According to r²SCAN, cubic In2O3 (Ia-3) doped with 1.9×10²¹ cm⁻³ I (4.17% of the O sites) (periodically repeated neutral dopants, lattice constants fixed at the undoped r2SCAN values, no SOC) (remark: not checked against measurements) has a computed mean position of the lowest impurity band within the gap above E_VBM of 0.19 eV, a computed lowest in-gap impurity band, lower edge relative to the valence band maximum of 0.11 eV, a computed top of the lowest impurity band in the band gap, measured from the valence band maximum of 0.28 eV, a filling of the lowest impurity band in the gap of 100 %, a fraction on I of the lowest impurity band in the gap of 22 % and a localization on the atoms neighbouring I of the lowest in-gap impurity band of 5 %.